DFT results

optB88-vdW gives the (010) surface of YAlN2 (space group Pna21) (10.5 Å film) an electron affinity (EA) of 2.13 eV.
PBEsol predicts that PtAuSn4 intermetallic (space group P4/mmm) has a density of states within about 0.2 eV of the Fermi energy of 0.447 states/eV per atom, a polycrystalline shear modulus in the Voigt-Reuss-Hill approximation of 13.25 GPa, a Young's modulus E in the Hill approximation of 37.91 GPa, an elastic tensor component C11 of 109.3 GPa, an elastic tensor component C12 of 91.04 GPa and an elastic tensor component C13 of 73.34 GPa.
PBEsol gives Ti substituting for In in InPO4 (space group I41/amd) (1 in 8) a total spin moment per cell of 0.982 μ_B and a maximum spin magnetic moment on a single atom of 0.800 μ_B.
HSE06 predicts that a neutral V vacancy in TiNbV (space group P4/nmm) (24-atom cell, from the pure elements) (remark: doubtful: it includes the strain energy of another functional's geometry) has a ΔEf of 2.61 eV.
PBEsol predicts that a neutral Mg vacancy (next to 5 Mg, 8 Ni and 1 Sc) in Mg3ScNi4 (space group P4/mmm) (32-atom cell) (remark: doubtful: the average over energy may be far from the value at the Fermi level itself, and can even change the other way) has a density of states within about 0.4 eV of the Fermi energy of 0.552 states/eV per atom.
PBEsol+DMFT predicts that a neutral Ir vacancy (next to 6 Ir, 4 Sc and 4 Ti) in Sc3TiIr4 (space group P4/mmm) (32-atom cell) has a largest paramagnetic-state d-shell local moment at long times of 0.113 μ_B and an instantaneous d-shell moment (maximum over sites) of 1.546 μ_B.
r²SCAN predicts that Ba2Ir2SO3 (space group Pm) has a formation energy per atom of -1.57 eV atom⁻¹.
HSE12s gives Sc3Zn2Ga (space group P-3m1) a theoretical band gap of 0.00 eV.
MACE-MPA-0 (machine-learned potential) gives Si_Ir in BaIr2 intermetallic (space group P4332) (1 out of 16) a substitution energy of -1.89 eV.
r²SCAN gives the hafnium tantalum vanadium carbide HfTa2VC3 (space group R3m) a length of lattice vector a of 3.117 angstrom and a length of lattice vector c of 30.33 angstrom.
SevenNet-0 (machine-learned potential) predicts that MnFe3Co2Ni4 intermetallic (space group Pmm2) has a formation energy per atom of 0.00 eV atom⁻¹.
HSE06 gives Zr5Pt3 intermetallic (space group P-4m2) a density of states within about 0.4 eV of the Fermi energy of 0.490 states/eV per atom.
SOGGA predicts that L21 MnRh2Si has a magnetization M of 1.14 Bohr magnetons per atom.
r2SCAN+D3(BJ) gives a sheet of SSb2Se2 (space group R-3m) (layer number N = 1) a valence band maximum below the vacuum level of 5.56 eV.
HSE06 gives Se_P in ordered Hf0.5Ti0.5As0.5P0.5 (space group P63mc) (1 out of 8) a substitution energy of 0.77 eV.
PBEsol+D3(BJ) predicts that CsRbK2Na4Se4 (space group I4mm) (remark: doubtful: it includes the strain energy of another functional's geometry) has a formation energy per atom of -1.12 eV atom⁻¹.
LDA+U gives Zn_Si in γ-magnesium orthosilicate (1 out of 8) a total spin moment per cell of 2 μ_B and a maximum spin magnetic moment on a single atom of 0.269 μ_B.
r²SCAN predicts that Mg2LaPt2 (space group Fmmm) has a density of states within about 0.4 eV of the Fermi energy of 0.464 states/eV per atom.
r²SCAN gives NbCoAl5 intermetallic (space group P4/mmm) a length of lattice vector a of 4.042 angstrom and a length of lattice vector c of 6.507 angstrom.
r2SCAN+rVV10 predicts that A15 trichromium silicide has a density of states within about 0.4 eV of the Fermi energy of 0.642 states/eV per atom.
HSE06 predicts that a (100)-oriented Cl5Cs2MoO surface (space group I4mm) (7.2 Å slab) has a theoretical band gap of 2.86 eV.
HSE06 gives the gold silver germanide Au5Ag4Ge (space group P4/mmm) a theoretical band gap of 0.00 eV.
mTASK gives a (11-20)-oriented Al2In2NP3 surface (space group P3m1) (9.6 Å slab) a valence band maximum below the vacuum level of 5.37 eV.
LDA predicts that a (100)-oriented silver(I) chloride surface (space group P42/mnm) (3.5 Å slab) has a valence band maximum below the vacuum level of 5.83 eV. Experimentally, AgCl (Fm-3m) has an ionisation energy of 7.55 eV (UPS).